Formula  Case  Theory  Remark  Indium-115 quadrupolar coupling C_Q [MHz]
reduced-density amorphous InGaZnO₄ (ρ = 4.75 g cm⁻³)  In atom (bonded to 6 O; to 5 O without the defect; 3.97 Å from the defect) at an O vacancy (charge +2; the missing O was bonded to 3 In; nearest metals In at 2.4 Å, In at 2.6 Å, In at 2.9 Å, Zn at 3.1 Å and In at 4.0 Å)  LAK on r2SCAN geometries  such values missed their lab check, which had only other elements; a learned potential made the glass  -183